First-principles data

Formula  Space group  Case  lab value  Theory  Result
Sn7Te2Cl10  P1  (1-20) surface  -  r²SCAN+rVV10  surface energy σ 0.27 J/m²
monoclinic Rb₂GeSbOS₃I  #4  -  -  r²SCAN+rVV10  volume per atom 30.1 Å³/atom
CsIr2As2  I4/mmm  -  -  DFT (r2SCAN)  formation energy from the elements -0.57 eV atom⁻¹
rhombohedral Sr₆Tl₂Ga₉Al₆Ge₃₁  #146  -  -  DFT (r2SCAN)  density 5.28 g/cm^3; formation energy with respect to competing phases 52 meV atom⁻¹; energy of cohesion 3.59 eV atom⁻¹; total DOS at the Fermi energy 0.21 per eV per atom
monoclinic HfGeBr₄Cl₂  #8  -  -  DFT (r2SCAN)  G-modulus 2 GPa; Young's modulus 5 GPa
PdF2-type magnesium difluoride  -  -  MgF2 (P42/mnm): optical gap = 11.8 eV (single crystal)  TASK  calculated band gap Eg 10.80 eV
tetragonal Ag₄Sn  #87  -  -  G0W0 from r²SCAN  G0W0 electron lifetime at 2 eV 13.5 fs; inelastic mean free path (IMFP) of 2 eV electrons from G₀W₀ 13.6 nm; inelastic mean free path (IMFP) of 5 eV electrons from G₀W₀ 3.6 nm; inelastic lifetime τ of 2 eV holes in the G0W0 approximation 12.4 fs; inelastic mean free path (IMFP) of 2 eV holes from G₀W₀ 12.1 nm
monoclinic lanthanum(III) molybdate (La₂Mo₃O₁₂)  #15  -  formation enthalpy = -4324 kJ/mol, or -2.636 eV/atom (monoclinic)  hybrid DFT (HSE06)  formation energy from the elements -2.56 eV atom⁻¹
orthorhombic Sn₅TeS₄  #36  -  -  r²SCAN+rVV10  Λ at κ_cum/κL = 0.5 (r2SCAN phonon BTE, 300 K) 9.2 nm; isotopically pure average lattice thermal conductivity at 300 K (r2SCAN, BTE) 1.69 W/mK; four-phonon scattering rate of heat-carrying phonons normalized to their total rate at 300 K (Boltzmann equation, r2SCAN functional) 12.9 %; phonon thermal conductivity κph in the direction where it is highest, from the Boltzmann equation with r2SCAN at 300 K 2.96 W/mK
monoclinic K₂Cr₃Hf₄Si₃O₂₄  #5  -  -  DFT (r2SCAN)  volume per atom 15.9 Å³/atom
monoclinic Zn₂HfSnN₄  #4  -  -  DFT (r2SCAN)  density 7.48 g/cm^3; energy of cohesion 4.56 eV atom⁻¹
hexagonal ScNb₃O₆  #182  gap: HSE06, wavelength: 1550, thickness: 500  -  r²SCAN with independent particles and HSE06's gap, at long wavelengths  static refractive index in the independent-particle approximation 2.91; independent-particle birefringence Δn in the long-wavelength limit 0.842
orthorhombic YSe₂S  #63  -  -  r²SCAN+rVV10  formation energy from the elements -1.48 eV atom⁻¹
AlHf6O9N3  R3  temperature: 300  -  DFT (r2SCAN)  κL,c(300 K) from DFT (r2SCAN) + phonon BTE 5.13 W/mK
orthorhombic germanium(II) sulfide  -  -  -  hybrid DFT (HSE06)  hole density-of-states effective mass (HSE06) 1.17 m0; p-type Fermi surface complexity factor calculated with the HSE06 hybrid functional 1.3; mh* in the lightest direction (HSE06) 0.58 m0; maximum effective mass of holes over all directions with the HSE06 hybrid functional 1.75 m0; smallest HSE06-calculated vertical energy distance from the hole band to the next band near the VB edge 0.29 eV; assured hole complexity factor calculated with the HSE06 hybrid functional 1.3
Y4BiTiTe4  I4/m  wavelength: 633, thickness: 10  -  DFT (r2SCAN)  average interband ε2 from 800 to 2500 nm 26.9